Computed values

We ran r²SCAN on Pd3Pt7 [C2/m] and found that its smallest palladium–palladium separation d_min is 2.76 angstrom, its minimum Pd–Pt interatomic distance is 2.76 angstrom and its smallest platinum–platinum separation d_min is 2.77 angstrom.

When Y4Ru2Rh [R-3m, no. 166] is calculated with r²SCAN, the minimum Y–Ru interatomic distance is 2.91 angstrom and the minimum Y–Rh interatomic distance is 2.94 angstrom.

We ran r2SCAN+rVV10 on ordered CsBa0.5Ca0.5Br3 [Pmmn, no. 59] and found that its minimum Ca–Br interatomic distance is 2.83 angstrom, its minimum Ba–Br interatomic distance is 3.11 angstrom and its minimum Cs–Br interatomic distance is 3.74 angstrom.

When AuPaCl6 [P-1, no. 2] is calculated with r2SCAN+rVV10, the minimum Au–Cl interatomic distance is 2.30 angstrom and the minimum Pa–Cl interatomic distance is 2.51 angstrom.